First-principles data

Li₃CaCuN₂ (Imma)
functional: r²SCAN + SOC
valence spin splitting: 0.00 meV
valence spin splitting coefficient α: 0.00 eV Å
conduction spin splitting: 0.00 meV
conduction spin splitting coefficient α: 0.00 eV Å

NaBiP₄O₁₂ (P2₁/c)
functional: r²SCAN + SOC
valence spin splitting: 0.00 meV
valence spin splitting coefficient α: 0.00 eV Å
conduction spin splitting: 0.00 meV
conduction spin splitting coefficient α: 0.00 eV Å

LiIn₂GaF₆ (Fm3̄m)
functional: r²SCAN + SOC
valence spin splitting: 0.00 meV
valence spin splitting coefficient α: 0.00 eV Å
conduction spin splitting: 0.00 meV
conduction spin splitting coefficient α: 0.00 eV Å

C24H28N4O4 (P-1)
functional: r²SCAN + SOC
valence spin splitting: 0.00 meV
valence spin splitting coefficient α: 0.00 eV Å
conduction spin splitting: 0.00 meV
conduction spin splitting coefficient α: 0.00 eV Å

TiP4O12 (C2/c)
functional: r²SCAN + SOC
valence spin splitting: 0.00 meV
valence spin splitting coefficient α: 0.00 eV Å
conduction spin splitting: 0.00 meV
conduction spin splitting coefficient α: 0.00 eV Å

ThGeI₆ (P3̄1m)
functional: r²SCAN + SOC
valence spin splitting: 0.00 meV
valence spin splitting coefficient α: 0.00 eV Å
conduction spin splitting: 0.00 meV
conduction spin splitting coefficient α: 0.00 eV Å

C₁₃H₁₄N₂O₂S (P2₁)
functional: r²SCAN + SOC
valence spin splitting: 0.00 meV
conduction spin splitting: 0.00 meV

Na₂CeAs₂ (P3̄m1)
functional: r²SCAN + SOC
valence spin splitting: 0.00 meV
valence spin splitting coefficient α: 0.00 eV Å
conduction spin splitting: 0.00 meV
conduction spin splitting coefficient α: 0.00 eV Å

Fr₅RbH₆ (C2/m)
functional: r²SCAN + SOC
valence spin splitting: 0.00 meV
valence spin splitting coefficient α: 0.00 eV Å
conduction spin splitting: 0.00 meV
conduction spin splitting coefficient α: 0.00 eV Å

Ca2PbCdCl8 (P2/m)
functional: r²SCAN + SOC
valence spin splitting: 0.00 meV
valence spin splitting coefficient α: 0.00 eV Å
conduction spin splitting: 0.00 meV
conduction spin splitting coefficient α: 0.00 eV Å

Li3CuS2 (Ibam)
functional: r²SCAN + SOC
valence spin splitting: 0.00 meV
valence spin splitting coefficient α: 0.00 eV Å
conduction spin splitting: 0.00 meV
conduction spin splitting coefficient α: 0.00 eV Å

Cs3BaPb2Cl9 (P-3m1)
functional: r²SCAN + SOC
valence spin splitting: 0.00 meV
valence spin splitting coefficient α: 0.00 eV Å
conduction spin splitting: 0.00 meV
conduction spin splitting coefficient α: 0.00 eV Å

BaH₂Te₂O₈ (P2₁/c)
functional: r²SCAN + SOC
valence spin splitting: 0.00 meV
valence spin splitting coefficient α: 0.00 eV Å
conduction spin splitting: 0.00 meV
conduction spin splitting coefficient α: 0.00 eV Å

Rb₆MoP₄ (P6₃mc)
functional: r²SCAN + SOC
valence spin splitting: 0.00 meV
conduction spin splitting: 0.00 meV

LiY4CuO8 (Cmmm)
functional: r²SCAN + SOC
valence spin splitting: 0.00 meV
valence spin splitting coefficient α: 0.00 eV Å
conduction spin splitting: 0.00 meV
conduction spin splitting coefficient α: 0.00 eV Å

Sr₄PI₅ (C2/m)
functional: r²SCAN + SOC
valence spin splitting: 0.00 meV
valence spin splitting coefficient α: 0.00 eV Å
conduction spin splitting: 0.00 meV
conduction spin splitting coefficient α: 0.00 eV Å

RbLi3S2 (C2/m)
functional: r²SCAN + SOC
valence spin splitting: 0.00 meV
valence spin splitting coefficient α: 0.00 eV Å
conduction spin splitting: 0.00 meV
conduction spin splitting coefficient α: 0.00 eV Å

RbLi₃(NO₃)₄ (R32)
functional: r²SCAN + SOC
valence spin splitting: 0.00 meV
conduction spin splitting: 0.00 meV

WMo2Se2S4 (P3m1)
functional: r²SCAN + SOC
valence spin splitting: 0.00 meV
conduction spin splitting: 3 meV

C18H30Br2N6O8 (P-1)
functional: r²SCAN + SOC
valence spin splitting: 0.00 meV
valence spin splitting coefficient α: 0.00 eV Å
conduction spin splitting: 0.00 meV
conduction spin splitting coefficient α: 0.00 eV Å

GePO₃F (P2₁/c)
functional: r²SCAN + SOC
valence spin splitting: 0.00 meV
valence spin splitting coefficient α: 0.00 eV Å
conduction spin splitting: 0.00 meV
conduction spin splitting coefficient α: 0.00 eV Å

LiSbTeO₆ (P3̄1c)
functional: r²SCAN + SOC
valence spin splitting: 0.00 meV
valence spin splitting coefficient α: 0.00 eV Å
conduction spin splitting: 0.00 meV
conduction spin splitting coefficient α: 0.00 eV Å

CsRbAgCl₃ (P2₁/m)
functional: r²SCAN + SOC
valence spin splitting: 0.00 meV
valence spin splitting coefficient α: 0.00 eV Å
conduction spin splitting: 0.00 meV
conduction spin splitting coefficient α: 0.00 eV Å

CdIn2Br2Cl2 (C2/m)
functional: r²SCAN + SOC
valence spin splitting: 0.00 meV
valence spin splitting coefficient α: 0.00 eV Å
conduction spin splitting: 0.00 meV
conduction spin splitting coefficient α: 0.00 eV Å